1. fcc Rh(111)/N-terminated rocksalt TiN(111)/fcc Rh(111) heterostructure with a TiN thickness of 7 atomic planes, listed from the bottom up, matched at 9:7:9 surface cells, strained by up to 1.2%, each crystal's close-packed rows turned from the last one's by 19° then 19°, the two leads twinned: DFT (r2SCAN) (remark: this method missed its lab check; an idealized interface; it has moments that may be an artifact) work of adhesion (between the TiN and the upper Rh) 2.00 J/m²
2. amorphous In-Zn oxide (In:Zn = 1:1), O atom (bonded to 3 In and 1 Zn; 3.83 Å from the defect) (the higher in coupling of 2 such) at an O vacancy (charge +2; the missing O was bonded to 4 In; nearest metals In at 1.8 Å, In at 2.3 Å, In at 2.7 Å, In at 2.7 Å and In at 3.4 Å): HSE06 on r2SCAN geometries (remark: such values missed their lab check; a learned potential made the glass; the structure isn't a minimum in HSE06; includes a lasting rearrangement of the glass; the sign means little, as η is near 1) quadrupole coupling C_Q of ¹⁷O 2.22 MHz
3. amorphous HfO2 with 6.7 F per nm², reaction SiMe3(NMe2) → SiMe3* + NMe2* (SiMe3(NMe2) = (dimethylamino)trimethylsilane), 1.19 nm² cell, gas at 10 Pa: transition-state theory on HSE06-D3(BJ)//r2SCAN+rVV10 (remark: r2SCAN+rVV10 missed its lab check on sticking probabilities; a lower path may exist; one patch of a glass that a learned potential made; the slab has a lower form; with estimated vibrations) Arrhenius activation energy of the reaction from the adsorbed state (250 °C) 1.50 eV, log10 of the rate constant of the reaction from the adsorbed state in s⁻¹ (250 °C) -2.0, log10 of the reverse rate constant in s⁻¹ (250 °C) 1.9, log10 of the forward rate per site in s⁻¹, ignoring the reverse reaction (250 °C) -2.5
4. diamond-cubic germanium, B–As defect pair (B_{Ge}–As_{Ge}), in its lowest form at each charge: DD-r2SCAN lowest principal value of the elastic dipole (positive if it expands the crystal) (charge 0) -9.8 eV, middle principal value of the elastic dipole (positive if it expands the crystal) (charge 0) -9.8 eV, highest principal value of the elastic dipole (positive if it expands the crystal) (charge 0) -9.5 eV
5. interstitial nitrogen just below the iridium (100) surface, 1.7 N atoms/nm², most stable site up to 2.15 Å deep: r2SCAN+rVV10 on rescaled rev-vdW-DF2 geometries (remark: the same calculation in rev-vdW-DF2 missed its lab check on pure metals; the real surface reconstructs, unlike this one) absorption energy (N taken from gaseous NH3 minus 3/2 H2, negative if exothermic) 3.05 eV, energy relative to N on the surface 2.32 eV
6. gaseous RuI4, name: ruthenium tetraiodide: r2SCAN-D4//ωB97X-D3(BJ) (remark: not checked against measurements) vertical ionization energy 7.88 eV, adiabatic ionization energy 7.99 eV
7. gas-phase dissociative ionization e⁻ + i-C3F7CN → CF3CF(CF2)CN⁺ + F + 2 e⁻, parent molecule: heptafluoroisobutyronitrile: PBE0-D3(BJ)//ωB97X-D3(BJ) thermochemical threshold energy at 0 K 14.36 eV
8. a-InGaZnO4 at a low density of 5.24 g/cm³, O atom (bonded to 2 In, 1 Ga and 1 Zn; 3.42 Å from the defect) at interstitial H (charge -1; as a hydroxyl; nearest metals Zn at 2.4 Å, In at 2.6 Å, In at 3.0 Å, Ga at 3.2 Å and Ga at 3.2 Å): LAK on r2SCAN geometries (remark: such values missed their lab check; a learned potential made the glass; metals trap two of the electrons, and in HSE06 such forms are almost never as stable as charge +1; includes a lasting rearrangement of the glass) quadrupole coupling C_Q of ¹⁷O -3.26 MHz
9. transformation of surface-bound Mo(NH)Br3 into surface-bound Mo(HBr)NBr2 on the Mo/N-terminated (001) facet of β-phase Mo2N: r2SCAN+rVV10//rev-vdW-DF2 (remark: the same calculation in rev-vdW-DF2 missed its lab check; the program warned about an electronic state) activation barrier from the adsorbed reactant 2.84 eV
10. CuAu-ordered AlGaAs2 in P-4m2, H in an interstitial position (H_{i}), an ordered alloy: DD-RSH-CAM (remark: a lower state may be missing; this method missed its lab check) transition level above valence band (+1/-1) 0.94 eV, transition level below conduction band (+1/-1) 1.10 eV
11. La on Mo's site in a stack of amorphous Al2O3 between Mo(110) electrodes with 6.2 more O per nm², in the electrode's outer plane at interface 1, at a site bonded to 6 Mo + 3 O, 8.9×10¹³ per cm²: DFT (r2SCAN) (remark: one site in one model; not checked against measurements) formation energy at the electrode's Fermi level (against double hcp La and bcc Mo) -1.61 eV
12. dissociative ionization of gas-phase CrO2F by electron impact to give CrOF⁺ + O + 2e⁻: B2GP-PLYP-D3(BJ)//ωB97X-D3(BJ) (remark: not checked against measurements; spin-contaminated) thermochemical threshold energy at 0 K 13.17 eV